Simulation summary

- ordered AlSb<sub>0.5</sub>As<sub>0.5</sub> (P-4m2, no. 115), substitutional P impurity at the Al site, an ordered alloy, with the pure elements as reservoirs: r2SCAN+rVV10 with HSE06 band edges (remark: not checked against measurements) formation energy (E<sub>F</sub> = E<sub>g</sub>/2) 2.32 eV, q minimizing the formation energy E<sub>f</sub>(q) at E<sub>F</sub> = E<sub>g</sub>/2 above the VBM 1 e
- ordered ZnSe<sub>0.25</sub>S<sub>0.75</sub> (P-43m, no. 215), substitutional Mg impurity at the Zn site, an ordered alloy, with the pure elements as reservoirs: r2SCAN with HSE06 band edges (remark: not checked against measurements) formation energy (E<sub>F</sub> = E<sub>g</sub>/2) -1.20 eV, q minimizing the formation energy E<sub>f</sub>(q) at E<sub>F</sub> = E<sub>g</sub>/2 above the VBM 0.00 e
- tetragonal barium titanate (P4mm, no. 99), substitutional Br impurity at the O site, on the 1b site with 2 Ti neighbours at a mean 2.05 Å, with the pure elements as reservoirs: rev-vdW-DF2 with HSE06 band edges (remark: the perfect host is probably unstable at 0 K; not checked against measurements) formation energy (E<sub>F</sub> = E<sub>g</sub>/2) 3.96 eV, q minimizing the formation energy E<sub>f</sub>(q) at E<sub>F</sub> = E<sub>g</sub>/2 above the VBM 1 e
- cubic lanthanum oxide (Ia-3, no. 206), substitutional Ta impurity at the La site, on the 24d site with 6 O neighbours at a mean 2.45 Å, with the pure elements as reservoirs: rev-vdW-DF2 with HSE06 band edges (remark: a lower state may be missing; not checked against measurements) formation energy (E<sub>F</sub> = E<sub>g</sub>/2) 0.77 eV, q minimizing the formation energy E<sub>f</sub>(q) at E<sub>F</sub> = E<sub>g</sub>/2 above the VBM 2 e